DFT results

DFT-PBEsol gives the band of the Si-O stretch of O bonded to Hf and Si (mixed with the Hf-O stretch of O bonded to Hf and Si; one mode per cell) at the reacting site before the step O-HfBr3* + NH3 → O-HfBr2(NH2)* + HBr (earlier: HfBr4 binds at O-H and loses Br as HBr) on α-cristobalite SiO₂(101) with a single-silanol density of 4.9 nm⁻² (supercell cross-section 1.6 nm²) (remark: not checked against measurements; rough, from few k-points) an infrared band strength per cell, summed over the two in-plane axes of 210 km/mol.